Relaxed structures from a DFT study of Th substituting for Ir at the Σ5 (210)[001] symmetric tilt grain boundary in fcc Ir; one Th atom per 0.17 nm² of boundary, pulled along its normal at 0 K with the lateral lattice held, 30-site bicrystal 3.9 Å across at its narrowest with boundaries 13 Å apart

They can include metastable forms, forms that only their symmetry keeps from distorting, and reference structures, such as a clean host or a free molecule. Many lattices were held, and may come from another functional. Learned potentials proposed many of the starting structures, and made any amorphous part.

A periodic cell (28 Ir and 2 Th atoms), relaxed in r2SCAN with the lattice held, which leaves a tensile stress of 22.8 GPa along z:
30
Lattice="3.8527 0 0 1.9263 4.3074 0 0 0 32.2511" pbc="T T T"
Ir 3.844 1.11 2.253
Ir 3.845 3.729 3.152
Ir 1.918 1.979 3.988
Ir 3.842 0.23 4.886
Ir 3.843 2.815 5.824
Ir 1.918 1.099 6.69
Ir 1.917 3.691 7.577
Ir 3.843 1.984 8.496
Ir 1.917 0.273 9.381
Ir 1.916 2.856 10.264
Ir 3.844 1.129 11.175
Ir 3.843 3.72 12.093
Ir 1.916 1.949 12.907
Ir 3.842 0.23 13.859
Th 3.851 3.673 15.901
Ir 1.942 3.194 18.374
Ir 1.94 0.575 19.275
Ir 3.867 2.325 20.112
Ir 1.944 4.074 21.009
Ir 1.942 1.489 21.947
Ir 3.868 3.204 22.813
Ir 3.868 0.613 23.699
Ir 1.942 2.32 24.619
Ir 3.868 4.031 25.504
Ir 3.869 1.449 26.387
Ir 1.94 3.176 27.298
Ir 1.942 0.584 28.216
Ir 3.868 2.355 29.03
Ir 1.942 4.074 29.983
Th 1.934 0.637 32.018

A periodic cell (28 Ir and 2 Th atoms), relaxed in PBEsol with the lattice held, which leaves a tensile stress of 23.7 GPa along z:
30
Lattice="3.8338 0 0 1.9169 4.2864 0 0 0 32.0933" pbc="T T T"
Th 1.907 0.598 0.1
Ir 1.914 4.076 2.172
Ir 3.831 2.362 3.113
Ir 1.914 0.608 3.926
Ir 1.913 3.184 4.839
Ir 3.831 1.466 5.743
Ir 3.831 4.039 6.621
Ir 1.914 2.335 7.504
Ir 3.83 0.636 8.416
Ir 3.83 3.216 9.302
Ir 1.914 1.508 10.165
Ir 1.915 4.081 11.094
Ir 3.83 2.346 11.987
Ir 1.913 0.607 12.817
Ir 1.914 3.212 13.725
Th 3.814 3.665 16.146
Ir 3.806 0.186 18.22
Ir 1.89 1.9 19.161
Ir 3.807 3.655 19.975
Ir 3.807 1.078 20.887
Ir 1.89 2.796 21.791
Ir 1.89 0.223 22.669
Ir 3.806 1.926 23.552
Ir 1.89 3.626 24.465
Ir 1.89 1.046 25.35
Ir 3.806 2.754 26.213
Ir 3.805 0.181 27.141
Ir 1.89 1.916 28.035
Ir 3.807 3.655 28.865
Ir 3.805 1.05 29.772

A periodic cell (28 Ir and 2 Th atoms), relaxed in RPBE with the lattice held, which leaves a tensile stress of 20.0 GPa along z:
30
Lattice="3.888 0 0 1.944 4.347 0 0 0 32.5472" pbc="T T T"
Th 1.934 0.63 0.137
Ir 1.931 4.113 2.186
Ir 3.875 2.372 3.151
Ir 1.931 0.587 3.973
Ir 1.929 3.199 4.901
Ir 3.875 1.457 5.817
Ir 3.874 4.063 6.707
Ir 1.931 2.334 7.601
Ir 3.874 0.612 8.526
Ir 3.874 3.226 9.42
Ir 1.932 1.495 10.298
Ir 1.932 4.103 11.236
Ir 3.875 2.339 12.147
Ir 1.93 0.575 12.988
Ir 1.932 3.217 13.894
Th 3.882 3.677 16.484
Ir 3.884 0.242 18.476
Ir 1.94 1.981 19.446
Ir 3.884 3.767 20.269
Ir 3.886 1.151 21.196
Ir 1.94 2.894 22.111
Ir 1.941 0.288 23.002
Ir 3.884 2.015 23.896
Ir 1.941 3.737 24.823
Ir 1.941 1.122 25.717
Ir 3.884 2.852 26.592
Ir 3.883 0.243 27.535
Ir 1.94 2.007 28.442
Ir 3.884 3.771 29.284
Ir 3.883 1.123 30.203
